First-principles data

germanium (Ge) in Fd$\bar{3}$m, triaxial tension, σ$_{1}$ = σ$_{2}$ = σ$_{3}$; r2SCAN; separation r(Ge–Ge) of the neighboring atoms pulled apart most on loading to 10% mean linear strain 2.706 angstrom; separation r(Ge–Ge) of the neighboring atoms pulled apart most on loading to 12% mean linear strain 2.755 angstrom; separation r(Ge–Ge) of the neighboring atoms pulled apart most on loading to 14% mean linear strain 2.804 angstrom; separation r(Ge–Ge) of the neighboring atoms pulled apart most on loading to 16% mean linear strain 2.854 angstrom; separation r(Ge–Ge) of the neighboring atoms pulled apart most on loading to 18% mean linear strain 2.903 angstrom; separation r(Ge–Ge) of the neighboring atoms pulled apart most on loading to 20% mean linear strain 2.952 angstrom